When K₆YbBr₈ (Fm3̄m, no. 225) is calculated with r²SCAN+rVV10, the formation energy relative to the convex hull is 10 meV per atom, the cohesive energy (E_coh) is 3.33 eV/atom, the ρ is 3.17 g/cm^3 and the formation energy per atom including spin-orbit coupling is -2.008 eV/atom.
When Th3P4-type La₃Se₄ is calculated with r²SCAN+rVV10 (remark: metallic, and in good metals electrons carry most of the heat), the charge-carrier thermal conductivity LσT at 300 K calculated with r²SCAN is 2.1 W/(m·K), the B/G is 2.62, the longitudinal speed of sound is 4.08 km/s, the S-wave velocity VS is 2.05 km/s, the mean sound velocity vm is 2.30 km/s, the Debye temperature is 230 K and the minimum lattice thermal conductivity is 0.51 W/(m·K). In experiments on it, the Debye temperature is 195 K (calorimetric).